compound	case	method	remark	result
α-cristobalite SiO2(101) with 4.9 single silanols per nm²	O atom (in a molecule with no bond to the surface; bonded to S) of intact adsorbed MeSO3H, coverage 0.61 per nm²	r2SCAN ΔSCF on r2SCAN+rVV10 geometries	its lab check passed, but had no case like this	binding energy Eb of the oxygen 1s level with respect to the vacuum level of the surface without adsorbates (calibrated to one measured line) 537.81 eV; O 1s core-level shift with respect to the substrate line -0.16 eV; O 1s CLS in the initial-state approximation, relative to the substrate peak -0.44 eV; final-state component of the O 1s CLS (referenced to the substrate line) 0.28 eV
clean m-HfO2(-111)	O atom (in HO2; bonded to O, and to 2 Hf of the surface) of reacted H2O2 (split into HO2 (on Hf) and H (on O)), at a coverage of 0.76/nm²	HSE06 ΔSCF on r2SCAN+rVV10 geometries	its lab check passed, but had no case like this; other products may be lower; less sure, as electrons probably drifted into a level that the hole pulls down	binding energy Eb of the oxygen 1s level with respect to the vacuum level of the surface without adsorbates (calibrated to one measured line) 537.51 eV; O 1s core-level shift with respect to the substrate line 2.02 eV
amorphous Al2O3 surface with F at an areal density of 7.2 atoms/nm²	O atom (bonded to H and C; donating an H bond to F) of intact adsorbed acetylacetone (enol), at a coverage of 0.90/nm²	r2SCAN ΔSCF on r2SCAN+rVV10 geometries	its lab check passed, but had no case like this; one small patch, and a learned potential made the glass; the surface is metastable, as it has a lower form	binding energy Eb of the oxygen 1s level with respect to the vacuum level of the surface without adsorbates (calibrated to one measured line) 539.82 eV; O 1s core-level shift with respect to the substrate line 2.10 eV; O 1s CLS in the initial-state approximation, relative to the substrate peak 1.53 eV; final-state component of the O 1s CLS (referenced to the substrate line) 0.57 eV